At the optB88-vdW//rev-vdW-DF2 level, the reaction Ru(C2H5)Cp(CO)2* + O* → Ru(C2H4)Cp(CO)2* + OH* on Ru(10-15) (remark: this method puts whole depositions too far uphill) shows a ΔrE for separately adsorbed species of -0.91 eV.